Calculated properties

r2SCAN+D3(BJ) gives Se substituting for S (SeS) in 1T-NbS<sub>2</sub> (1 out of 18) a lattice constant a of 3.377 Å, a lattice constant c of 5.905 Å, a mean distance from the doped site to its 3 nearest neighbours of 2.598 Å and a change in volume per atom of 0.891 %.
r2SCAN meta-GGA gives Ti<sub>8</sub>Al<sub>3</sub> in C2/m, monoclinic a lattice constant a of 9.375 Å, a lattice constant b of 3.915 Å and a lattice constant c of 10.23 Å.
r2SCAN meta-GGA gives Cu substituting for Ir in La2IrGe3 in P6/mmm (1 in 4) a lattice constant a of 8.526 Å, a lattice constant c of 4.365 Å, a mean distance from the doped site to its 3 nearest neighbours of 2.407 Å and a change in volume per atom of -0.242 %.
r2SCAN meta-GGA predicts that Cd<sub>2</sub>SnSiAs<sub>4</sub> in I-42m, tetragonal has a lattice constant a of 5.830 Å and a lattice constant c of 12.28 Å.
r2SCAN meta-GGA predicts that Hf substituting for Ti (HfTi) in ZrTiTa<sub>2</sub>N<sub>4</sub> in Pmm2, orthorhombic (1 out of 4) has a lattice constant a of 3.013 Å, a lattice constant b of 5.471 Å, a lattice constant c of 5.248 Å, a mean distance from the doped site to its 6 nearest neighbours of 2.244 Å and a change in volume per atom of 1.109 %.
HSE06 hybrid DFT predicts that MgScSnN3 in P1 has a lattice constant a of 8.057 Å, a lattice constant b of 8.058 Å and a lattice constant c of 10.43 Å.
r2SCAN meta-GGA gives In substituting for Ge (InGe) in Cd<sub>2</sub>GeAs<sub>4</sub> in Pnma, orthorhombic (1 out of 4) a lattice constant a of 7.276 Å, a lattice constant b of 7.565 Å, a lattice constant c of 12.79 Å, a mean distance from the doped site to its 4 nearest neighbours of 2.618 Å and a change in volume per atom of 1.361 %.
r2SCAN meta-GGA gives Y2Pd3AgAl4 in C222 a lattice constant a of 5.906 Å, a lattice constant b of 5.923 Å and a lattice constant c of 10.70 Å.
HSE06 hybrid DFT gives Li2BaCaP2 in P-3m1 a lattice constant a of 4.407 Å, a lattice constant c of 7.826 Å, a density of 3.195 g/cm³, a mean distance to the nearest neighbour of 2.754 Å and a shortest distance between two atoms of 2.558 Å.
DFT (PBEsol) predicts that fergusonite-type europium orthotantalate has a lattice constant a of 7.027 Å, a lattice constant b of 11.00 Å and a lattice constant c of 5.080 Å.
r2SCAN meta-GGA predicts that Sb substituting for Si (SbSi) (4-fold site) in Sr<sub>2</sub>Pd<sub>4</sub>CuSi<sub>3</sub> in P-4m2, tetragonal (1 out of 12) has a lattice constant a of 4.339 Å, a lattice constant c of 9.959 Å, a mean distance from the doped site to its 4 nearest neighbours of 2.694 Å and a change in volume per atom of 1.452 %.
r2SCAN meta-GGA gives As substituting for Si (AsSi) in Mg<sub>3</sub>Y<sub>3</sub>PtSi<sub>2</sub> in P31m, trigonal (1 out of 12) a lattice constant a of 7.244 Å, a lattice constant c of 4.233 Å, a mean distance from the doped site to its 9 nearest neighbours of 2.992 Å and a change in volume per atom of 0.019 %.
r2SCAN meta-GGA gives Zn substituting for Al (ZnAl) (next to 3 Al, 8 Ru and 3 Ti) in Ti<sub>2</sub>Ru<sub>4</sub>PtAl<sub>3</sub> in Cm, monoclinic (1 out of 9) a lattice constant a of 7.425 Å, a lattice constant b of 4.287 Å, a lattice constant c of 9.050 Å, a mean distance from the doped site to its 14 nearest neighbours of 2.788 Å and a change in volume per atom of 0.021 %.
r2SCAN meta-GGA gives NbVIr2 in P4/mmm a lattice constant a of 2.802 Å, a lattice constant c of 3.776 Å, a density of 14.80 g/cm³, a mean distance to the nearest neighbour of 2.737 Å, a mean distance from Nb to its 12 nearest neighbours of 2.758 Å and a mean distance from V to its 12 nearest neighbours of 2.758 Å.
r2SCAN meta-GGA gives Mo substituting for Nb (MoNb) in Nb<sub>2</sub>GaC MAX phase in P6<sub>3</sub>/mmc, hexagonal (1 out of 16) a lattice constant a of 3.137 Å, a lattice constant c of 13.49 Å, a mean distance from the doped site to its 3 nearest neighbours of 2.145 Å and a change in volume per atom of -0.500 %.
r2SCAN meta-GGA gives Ag substituting for Pd (AgPd) in CaPd<sub>2</sub>Zn<sub>2</sub> in P4/mbm, tetragonal (1 out of 12) a lattice constant a of 7.510 Å, a lattice constant c of 2.964 Å, a mean distance from the doped site to its 12 nearest neighbours of 2.914 Å and a change in volume per atom of 0.808 %.